Computed values

When ScGe3O6H3 (R3m) (at 3 GPa) is calculated with PBE0, the computed min. direct gap is 3.913 eV.
We ran r2SCAN meta-GGA on ordered ZrRhSb0.25As0.75 (P-43m) (uniaxial [001] strain of -1.5%) and found that its hole conductivity effective mass (directional harmonic mean) is 0.350 mₑ, its strain energy is 2.099 meV atom⁻¹ and its σ (uniaxial, tension positive) is -2.294 GPa.
We ran Hartree-Fock on the lithium magnesium bromide Li2MgBr4 (Cmmm) (under uniaxial strain of +1.6% in the [010] direction, other dimensions fixed) and found that its computed bandgap energy is 12.6 eV.
When Y6IrO12 (R-3) is calculated with N12, the magnetic moment is 0.2 μ_B/atom.